First-principles data

[HISS] Nb2Mn3Pd (P63/mmc), Li substituting for Pd, 1 in 6 (remark: doubtful: the average over energy may be far from the value at the Fermi level itself, and can even change the other way): mean density of states in a window of roughly ±0.4 eV centred on EF = 0.658 states/eV per atom
[WC] Cs3H2F (I4/mmm, #139), (110)-oriented surface, t_film = 9.2 Å: IP = 2.8 eV
[HSE] MgCd4S2Te3 (R3m, #160), substitutional zinc on the cadmium site (ZnCd) (site 3 of 4), Zn doping level: 25%: calculated largest gap near EF = 0.824 eV, calculated energy gap between occupied and unoccupied states = 0.824 eV
[MACE-MPA-0 (machine-learned potential)] Ca2MnBr6, neutral Mn-on-Ca antisite in a sheet, 27-atom cell, from the pure elements: defect formation energy = 3.7 eV
[mBEEF] Sc3Sb2S (P-3m1), neutral Sb vacancy, 24-atom cell: mean density of states in a window of roughly ±0.4 eV centred on EF = 0.434 states/eV per atom
[AM05] Bi4Ta2O11 (P-1), Ge substituting for Bi (site 3 of 4), 1 in 8: calculated largest gap near EF = 1.121 eV, calculated energy gap between occupied and unoccupied states = 0.632 eV
[GGA-PBEsol] Zr2PdS4 (I41/amd, #141), substitutional selenium on the sulfur site (SeS), substitution level 1/16: ΔE_sub = 0.5 eV
[HSE] CsNa2H2F (Immm), (010) surface, 4.6 Å film: calculated bandgap = 4.2 eV
[r2SCANh] Li3IrO4 (P-1, #2), substitutional potassium on the lithium site (KLi) (site 1 of 2), substitution level 1/18: calculated largest gap near EF = 1.807 eV, calculated energy gap between occupied and unoccupied states = 1.807 eV, total magnetic moment per cell = 0.000 Bohr magnetons, maximum site-projected spin moment = 0.993 Bohr magnetons
[optB88-vdW] LaIr2Ge (I41/amd), Si substituting for Ge, 12.5% Si: mean density of states in a window of roughly ±0.4 eV centred on EF = 0.412 states/eV per atom
[r²SCAN] Cd2HgTe3 (Pmn21, #31), (100)-oriented surface, t_film = 6.9 Å: calculated bandgap = 1.6 eV
[rVV10] TiMoSe4 (Cm, #8): min. optical phonon freq. at Γ (imag. as negative) = 85.41 cm^-1
[TM] BaFeP (P4/nmm), neutral Fe vacancy, 24-atom cell: mean density of states in a window of roughly ±0.4 eV centred on EF = 0.832 states/eV per atom
[vdW-DF3-opt2] YTaO4 (Pmn21, #31) (remark: doubtful): mh* (harmonic average over directions) = 2.676 m_e
[HSE] Fe3SnGe, (10-11) slab, thickness t ≈ 8 Å (ordered-cell indices), Co substitution at the outermost Fe sites: calculated bandgap = 0.0 eV
[PBEsol+DMFT] CoPd4Al5 (P4/mmm), (110) surface, 4.2 Å film: largest paramagnetic-state d-shell local moment at long times = 0.511 Bohr magnetons, largest instantaneous d-electron local moment = 1.441 Bohr magnetons, m*/m_band = 1.424
[N12] BaCo2Ga5 (Immm, #71), (010)-oriented surface, t_film = 17.2 Å: mean density of states in a window of roughly ±0.2 eV centred on EF = 0.524 states/eV per atom
[r²SCAN] In3BN4 (P63mc, #186), substitutional gallium on the boron site (GaB), Ga doping level: 16.7%: calculated largest gap near EF = 0.444 eV, calculated energy gap between occupied and unoccupied states = 0.444 eV
[HSE] SrAuBi (F-43m), neutral Bi-on-Au antisite, 24-atom cell, from the pure elements (remark: doubtful: it includes the strain energy of another functional's geometry): defect formation energy = 2.3 eV
[PET-OMat-S (machine-learned potential)] Ni2AuAgSn4 (C2/m, #12): Hill shear modulus = 32.34 GPa, Young's modulus (Voigt–Reuss–Hill average) = 85.69 GPa, Poisson's ratio νH in the Hill approximation = 0.325, longitudinal sound velocity vl (polycrystalline) = 3.683 km s⁻¹, transverse wave speed cT in a polycrystalline solid = 1.876 km s⁻¹, Debye temperature ΘD from the average sound velocity = 229.6 K
[HSE] Ru3NiAl4 (Pmmm, #47), substitutional cobalt on the nickel site (CoNi), substitution level 1/4: mean density of states in a window of roughly ±0.4 eV centred on EF = 0.347 states/eV per atom
[GGA-PBEsol] Ca2SnO4 (Imma, #74), substitutional gallium on the tin site (GaSn), substitution level 1/4 (remark: doubtful: the moment doesn't fit the electron count, so bands are partly filled on this k-mesh): total magnetic moment per cell = 0.662 Bohr magnetons, maximum site-projected spin moment = 0.100 Bohr magnetons
[HSE] Hg4ZnSe4Te (Imm2), (100) surface, 8.6 Å film: calculated lowest direct band-gap energy E_dir = 1.377 eV
[GGA-PBEsol] Lu2GeTe (I-42d, #122): E_f = -0.5 eV atom⁻¹